Calculated properties

Co₄LaB (space group P6/mmm, hexagonal)
functional: PBEsol
formation energy from the elements: -0.22 eV per atom

SnGeS2 (space group Pmc21)
functional: r²SCAN
formation energy from the elements: -0.37 eV per atom

CaTeO₄ (space group Pbcn, orthorhombic)
functional: r²SCAN
formation energy from the elements: -1.99 eV per atom

Ni₂Zr₂As₃ (space group C2/m, monoclinic)
functional: r²SCAN
formation energy from the elements: -0.88 eV per atom

W₂CuLi₂O₈ (space group P1̄, triclinic)
functional: r²SCAN+U
formation energy from the elements: -2.09 eV per atom

PbInBa (space group P6₃/mmc, hexagonal)
functional: r²SCAN+rVV10
formation energy from the elements: -0.67 eV per atom

LaZr4Se8 (space group R-3m)
functional: r²SCAN
formation energy from the elements: -1.73 eV per atom

AgRb₂AsS₄ (space group P1̄, triclinic)
functional: r²SCAN
formation energy from the elements: -0.77 eV per atom